With DFT (r2SCAN), we obtain for CuBe2GaS4 (I-42m) a phonon cut-off frequency ν_max of 609 cm⁻¹, a highest zone-centre LO frequency of 609 cm⁻¹, a first moment of the normalized phonon density of states of 303 cm⁻¹, a TD derived from the average phonon frequency of 582 K, a largest gap in the phonon spectrum of 24 cm⁻¹ and a zero-point vibrational energy of 56.4 meV atom⁻¹.

Calculations on cubic Na10SrSn12 (#217) with DFT (r2SCAN) yield a phonon cut-off frequency ν_max of 171 cm⁻¹, a first moment of the normalized phonon density of states of 105 cm⁻¹, a TD derived from the average phonon frequency of 202 K, a largest gap in the phonon spectrum of 0 cm⁻¹, a zero-point vibrational energy of 19.6 meV atom⁻¹ and a specific isochoric heat capacity cv at T = 298 K of 0.321 kJ/(kg K).

With r²SCAN+U, we obtain for monoclinic MnV2(PO4)3 (#15) (remark: has imaginary modes; may be too low, without LO-TO splitting) a phonon cut-off frequency ν_max of 1073 cm⁻¹.

With DFT (r2SCAN), we obtain for orthorhombic Hf3AlN (#63) a phonon cut-off frequency ν_max of 531 cm⁻¹, a first moment of the normalized phonon density of states of 235 cm⁻¹, a TD derived from the average phonon frequency of 451 K, a largest gap in the phonon spectrum of 122 cm⁻¹, a zero-point vibrational energy of 43.7 meV atom⁻¹ and a specific isochoric heat capacity cv at T = 298 K of 0.189 kJ/(kg K).